Computed values

When MgZnSn2(SO4)6 in R3 is calculated with r2SCANh, the calculated direct band gap is 4.93 eV, the calculated Eg^SOC is 4.90 eV, the theoretical density is 3.33 g cm⁻³ and the decomposition energy ΔEd (compound minus competing phases) is -9 meV/atom.
We ran DFT-HSE06 on Mg6MnO8 in Fm-3m and found that its calculated direct band gap is 4.78 eV, its theoretical density is 3.74 g cm⁻³ and its decomposition energy ΔEd (compound minus competing phases) is -13 meV/atom.
We ran DFT-r2SCAN on a (-121)-oriented surface of Ag5Al4 in P-1, No. 2 and found that its surface energy γ is 0.9 J/m².
When a (311)-oriented surface of TaGa2 in Cmmm, No. 65 (slab: large) is calculated with BEEF-vdW, on RPBE's structures, the BEEF-vdW hydrogen adsorption energy E_ads is -0.29 eV.